{"compound": "Ag8Sb", "space_group": "I4/mmm", "method": "r2SCAN", "states at Fermi level with spin-orbit coupling [per eV per atom]": 0.27}
{"compound": "AuNiZr4", "space_group": "P4/mcc", "method": "r2SCAN", "states at Fermi level with spin-orbit coupling [per eV per atom]": 0.93}
{"compound": "Ga3Ir4Ni", "space_group": "I4/mmm", "method": "r2SCAN", "states at Fermi level with spin-orbit coupling [per eV per atom]": 0.31}
{"compound": "Al7Pt4Mg3", "space_group": "C2/m", "method": "r2SCAN", "states at Fermi level with spin-orbit coupling [per eV per atom]": 0.31, "cohesive energy with spin-orbit coupling [eV/atom]": 4.37}
{"compound": "Ni3Te4Se2", "space_group": "C2/m", "method": "r2SCAN", "states at Fermi level with spin-orbit coupling [per eV per atom]": 0.52}
{"compound": "Zn4PtRh3", "space_group": "R-3m", "method": "r2SCAN", "states at Fermi level with spin-orbit coupling [per eV per atom]": 0.38, "cohesive energy with spin-orbit coupling [eV/atom]": 3.85}
{"compound": "ZnPt2Y3", "space_group": "P4/mmm", "method": "r2SCAN", "states at Fermi level with spin-orbit coupling [per eV per atom]": 0.53, "cohesive energy with spin-orbit coupling [eV/atom]": 4.97}
{"compound": "TaScB3", "space_group": "Cmcm", "method": "r2SCAN", "states at Fermi level with spin-orbit coupling [per eV per atom]": 0.27, "cohesive energy with spin-orbit coupling [eV/atom]": 6.91}
{"compound": "Ru6TaHf5", "space_group": "Immm", "method": "r2SCAN", "states at Fermi level with spin-orbit coupling [per eV per atom]": 0.34, "cohesive energy with spin-orbit coupling [eV/atom]": 6.98}
{"compound": "UWB4", "space_group": "Pbam", "method": "r2SCAN", "states at Fermi level with spin-orbit coupling [per eV per atom]": 0.39}
{"compound": "NpTh2Ba3N6", "space_group": "C2/m", "method": "r2SCAN", "states at Fermi level with spin-orbit coupling [per eV per atom]": 0.22}
{"compound": "Rb3BiU3Se8", "space_group": "R-3m", "method": "r²SCAN+rVV10", "states at Fermi level with spin-orbit coupling [per eV per atom]": 0.26}
{"compound": "Al2Au3Ag3", "space_group": "P-62m", "method": "r2SCAN", "states at Fermi level with spin-orbit coupling [per eV per atom]": 0.24}
{"compound": "SnAg14Mg", "space_group": "P4/mmm", "method": "r2SCAN", "states at Fermi level with spin-orbit coupling [per eV per atom]": 0.24}
{"compound": "Cu4Au5Al", "space_group": "P4/mmm", "method": "r2SCAN", "states at Fermi level with spin-orbit coupling [per eV per atom]": 0.28}
{"compound": "V8Nb3Sb", "space_group": "P3m1", "method": "r2SCAN", "states at Fermi level with spin-orbit coupling [per eV per atom]": 1.07}